Simulation summary

## otherwise H-covered Si(001)-2×1, reaction GeH3CH3(g) → GeH2CH3* + H* (dissociative adsorption) at neighbouring atoms of two dimers in one row (bare Si and bare Si), 2.36 nm² cell
transition-state theory on rev-vdW-DF2//r²SCAN+rVV10 results
remark: r2SCAN+rVV10 missed its lab check on barriers
common logarithm of the barrier-crossing frequency per free site, in s⁻¹, from the gas at 1 Torr and 600 °C: 4.4
common logarithm of the barrier-crossing frequency per free site, in s⁻¹, from the gas at 1 Torr and 800 °C: 4.0
common logarithm of the barrier-crossing frequency per free site, in s⁻¹, from the gas at 1 Torr and 1000 °C: 3.7
log10 k (s⁻¹) for barrier crossing from the adsorbed state, 400 °C: 11.6
log10 k (s⁻¹) for barrier crossing from the adsorbed state, 600 °C: 11.7
log10 k (s⁻¹) for barrier crossing from the adsorbed state, 800 °C: 11.7

## α-cristobalite SiO₂(101) with single silanols (one OH per surface Si) at 4.9 per nm², reaction O-Sb(NMe2)2* + H2S → O-Sb(NMe2)(SH)* + HNMe2 (co-reactant's ligand exchange; following O-H* + Sb(NMe2)3 → O-Sb(NMe2)2* + HNMe2; the grafted Sb is bonded to one O of the surface), 1.63 nm² surface cell
transition-state theory on r²SCAN+rVV10 results
remark: this method missed its lab check on barriers
common logarithm of the barrier-crossing frequency per free site, in s⁻¹, from the gas at 1 Torr and 100 °C: 3.4
common logarithm of the barrier-crossing frequency per free site, in s⁻¹, from the gas at 1 Torr and 200 °C: 3.0
common logarithm of the barrier-crossing frequency per free site, in s⁻¹, from the gas at 1 Torr and 300 °C: 2.8
common logarithm of the barrier-crossing frequency per free site, in s⁻¹, from the gas at 1 Torr and 400 °C: 2.7
log10 k (s⁻¹) for barrier crossing from the adsorbed state, 100 °C: 8.4
log10 k (s⁻¹) for barrier crossing from the adsorbed state, 200 °C: 9.1

## Ge(111) surface with each topmost Ge atom bonded to one H atom, etch step (*Ge)3GeH + NF2(g) → (*Ge)3Ge• + NHF2(g) (NF2• taking H), 1.25 nm² surface cell
transition-state theory on RPBE//r²SCAN+rVV10 results
remark: r2SCAN+rVV10 missed its lab check on barriers; semilocal DFT tends to lower or remove radicals' barriers
log10 of the elementary-step rate per free surface site in s⁻¹ from the gas at p = 1 Torr and T = 25 °C: -3.4
log10 of the elementary-step rate per free surface site in s⁻¹ from the gas at p = 1 Torr and T = 250 °C: -0.8
log10 of the elementary-step rate per free surface site in s⁻¹ from the gas at p = 1 Torr and T = 600 °C: 0.8

## β-Si₃N₄(0001) slab with 6.0 NH₂ and 6.0 NH surface sites per nm², reaction N-SiBr3* + NH3 → N-SiBr2(NH2)* + HBr (co-reactant's ligand exchange; following N-H* + SiBr4 → N-SiBr3* + HBr; the grafted Si is bonded to one NH of the surface), 1.50 nm² supercell
transition-state theory on r²SCAN+rVV10 results
remark: this method missed its lab check on barriers; the products lie above the transition state
common logarithm of the reaction rate in s⁻¹ per open site under 1 Torr of reactant gas at 100 °C: -0.9
common logarithm of the reaction rate in s⁻¹ per open site under 1 Torr of reactant gas at 200 °C: -0.2
common logarithm of the reaction rate in s⁻¹ per open site under 1 Torr of reactant gas at 300 °C: 0.2
common logarithm of the reaction rate in s⁻¹ per open site under 1 Torr of reactant gas at 400 °C: 0.6
log10 k for the surface reaction of the adsorbed reactant (k in s⁻¹, 100 °C): 6.3
log10 k for the surface reaction of the adsorbed reactant (k in s⁻¹, 200 °C): 7.9

## Si₀.₅Ge₀.₅(100)-(2×1):H (one H per dimer atom), etch step (*Ge)2(*SiH)Ge• + C2F6(g) → (*Ge)2(*SiH)GeF + CF3(CF2)(g) (the dangling bond taking F from C2F6), 1.22 nm² surface cell
transition-state theory on RPBE//r²SCAN+rVV10 results
remark: r2SCAN+rVV10 missed its lab check on barriers; one random arrangement of the alloy; semilocal DFT tends to lower or remove radicals' barriers
log10 of the elementary-step rate per free surface site in s⁻¹ from the gas at p = 1 Torr and T = 25 °C: -18.8
log10 of the elementary-step rate per free surface site in s⁻¹ from the gas at p = 1 Torr and T = 250 °C: -9.6
log10 of the elementary-step rate per free surface site in s⁻¹ from the gas at p = 1 Torr and T = 600 °C: -4.5